First-principles data

| Formula | Space group | Functional | Shear modulus G [GPa] | Elastic modulus [GPa] | Transverse contraction ratio | ρ [g/cm^3] | Bulk modulus under hydrostatic loading [GPa] | Universal elastic anisotropy index |
|---|---|---|---|---|---|---|---|---|
| B$_{2}$Ru$_{2}$Sm | Fddd, orthorhombic | r2SCAN | 60.1 | 163 | 0.36 | 8.53 | 188 | 0.80 |
| AgCO$_{2}$ | P2$_{1}$/c, monoclinic | r2SCAN | 21.4 | 56.3 | 0.32 | 5.19 | 31.6 | 5.5 |
| Cu$_{6}$GaZn$_{3}$ | P2$_{1}$/m, monoclinic | r2SCAN | 44.5 | 120 | 0.36 | 8.70 | 139 | 3.9 |
| NbPt | P4/mmm, tetragonal | r2SCAN | 124 | 318 | 0.29 | 14.8 | 248 | 1.0 |